a Si dangling bond (backed by three Si) near the interface of HfO2 on Si(001) (0.7 Å into the Si from interface 2, the lower (001) face of Si against HfO2, total charge 0, reaction: Si-Cl + H2O → Si-OH + HCl) was studied in HSE (remark: one path at one site in one model; an end point may not be fully relaxed; not checked against measurements), where its energy of the reaction's starting structure, taking the isolated uncharged passivated site plus H2O in vacuum as zero equals 0.60 eV and its E_TS − [E(neutral passivated site) + E(H2O, gas)] equals 1.53 eV.

a Si dangling bond (backed by three O) near the interface of SiO2 on Si(001) (model 2) (2.6 Å into the amorphous SiO2 from interface 1, total charge 0, reaction: Si-Cl + H2O → Si-OH + HCl) was studied in r²SCAN (remark: one path at one site in one model; not checked against measurements), where its energy of the reaction's starting structure, taking the isolated uncharged passivated site plus H2O in vacuum as zero equals -0.32 eV, its E_TS − [E(neutral passivated site) + E(H2O, gas)] equals 0.82 eV and its product-state energy referenced to the isolated neutral passivated defect and gaseous H2O equals -0.74 eV.

a Si dangling bond (backed by two N and one O) near the interface of Si4O5N2 on Si(001) (1.9 Å into the amorphous Si4O5N2 from interface 1, total charge 0, reaction: Si-F + H2O → Si-OH + HF) was studied in RPBE (remark: one path at one site in one model; not checked against measurements), where its energy of the reaction's starting structure, taking the isolated uncharged passivated site plus H2O in vacuum as zero equals -0.01 eV, its E_TS − [E(neutral passivated site) + E(H2O, gas)] equals 2.08 eV and its product-state energy referenced to the isolated neutral passivated defect and gaseous H2O equals 0.25 eV.

A Si dangling bond (backed by two Si and one Ge, a centre of the Pb family) near the interface of SiO2 on fully strained Si0.75Ge0.25(001) (a_∥ = a_Si) (0.9 Å into the Si0.75Ge0.25 from interface 1, total charge 0, reaction: Si-F + H2O → Si-OH + HF) was studied in r²SCAN (remark: one path at one site in one model; the reactants have a lower arrangement; not checked against measurements), where its energy of the reaction's starting structure, taking the isolated uncharged passivated site plus H2O in vacuum as zero equals -0.03 eV.